formula; symmetry; system; theory; remark; result
NaAg2SbO4; P4122; ion: O, by: vacancy, directions: 1; r²SCAN (on a learned potential's structures, which DFT didn't relax again where its forces were small, with any size correction from that potential's own relaxations); here with no correction for the supercell's size; activation energy for oxygen migration by the vacancy mechanism along the most favourable path 0.87 eV
Ba3Ge4Se; Pnma; -; the study of doping limits (r²SCAN, against HSE06's band edges); -; "p-type doping limit above the VBM -0.16 eV; n-type doping limit below the CBM -0.28 eV"
MnFeVSb2(PO4)6; P1; -; r²SCAN+U; -; ΔEf -2.23 eV per atom
Ba16OSe15; Im-3m; -; hybrid DFT (HSE06); -; theoretical energy band gap 2.78 eV